Crystal & Theory & Remark & Activation barrier relative to the adsorbed reactant [eV] \\
\hline
loss of one Cl atom from adsorbed SiClCH₂CHCH₂ to the surface, forming SiCH₂CHCH₂* and Cl*, on Si-terminated NiSi₂(111) & optB88-vdW//rev-vdW-DF2 & the same calculation in rev-vdW-DF2 missed its lab check & 0.57 \\